crystal, space group, system, experiment, method, remark, result
Be₃Hg₂SSe₄, "R3m, no. 160", -, -, HISS, -, computed smallest direct gap 1.151 eV; hole mass (harmonic mean over directions) 0.383 m_e
ZrTiGe, "I4/mmm, no. 139", -, -, hybrid DFT (HSE06), -, volume 17.9 Å³ per atom
barium orthothiosilicate, "Ama2, no. 40", -, -, hybrid DFT (HSE06), without LO-TO splitting, top optical phonon 533 cm⁻¹
NbPtNi4, F-43m, -, -, AM05, -, computed band gap 0.00 eV
Cr₂CoAl₃, "P4/mmm, no. 123", -, -, DFT (r2SCAN), not the ground state, lowest optical phonon at the zone centre (negative if imaginary) 167.3 cm⁻¹
ZrIrPtZn, I-4m2, -, -, DFT (r2SCAN), -, resistivity from phonons at 300 K (in the basal plane) 22.84 μΩ cm; resistivity from phonons at 300 K (along c) 4.065 μΩ cm; electron-phonon coupling constant λ 0.224; electrons' mean free path at 300 K 15.49 nm
silver iron disulfide, "I4̄, no. 82", -, -, hybrid DFT (HSE06), without LO-TO splitting, top optical phonon 360 cm⁻¹
silver aluminum diselenide, "P3m1, no. 156", -1% biaxial strain in the (0001) plane, "unstrained AgAlSe2 (chalcopyrite, I-42d): band gap = 2.55 eV", PBEsol+D3(BJ), -, computed band gap 0.75 eV